DFT results

Task: estimate the LDA (VWN) result for tetragonal Mo2VSi2 [P4/mbm].
Answer: DOS near EF (about ±0.2 eV) 0.855 states/eV per atom

Q: What does rev-vdW-DF2 give for trigonal TaW2S4Se2 [P3m1] (+0.75% biaxial strain in the (0001) plane)?
A: The DOS near EF (about ±0.2 eV) is 0.306 states/eV per atom, the strain energy is 1.486 meV per atom and the average in-plane normal stress (+ tensile, − compressive) is 1.796 GPa.